Computed values

PtIrSi$_2$ (Pmn2$_1$)
functional: sX-LDA
theoretical E$_g$: 0.00 eV

MoTiN (P4/nmm)
functional: optB86b-vdW
theoretical E$_g$: 0.00 eV

Co$_2$TaB$_2$ (I4/mmm), -0.75% biaxial strain parallel to (110)
functional: revTPSS
theoretical E$_g$: 0.00 eV

Hf$_5$C (R-3m)
functional: HSE06+D3(BJ)
theoretical E$_g$: 0.00 eV

CuSrTeF (P4/nmm), +2.4% uniaxial deformation along [100], cell otherwise fixed
functional: r2SCANh
theoretical E$_g$: 2.35 eV

ZrTeH$_2$ (R-3m)
functional: r2SCAN+rVV10
theoretical E$_g$: 0.17 eV

NiRh$_2$Al (P4/mmm)
functional: AM05+SOC
theoretical E$_g$: 0.00 eV

Li2Lu2STe3 (C2)
functional: HSE06
theoretical E$_g$: 2.84 eV